First-principles data

Formula & Symmetry & Theory & Remark & Mixing energy relative to GeS and GeSe in the Amm2 structure [meV/atom] \\
\hline
Ge$_3$Se$_2$S & Amm2 & OFR2 & doubtful: it includes the strain energy of another functional's geometry & 6.141 \\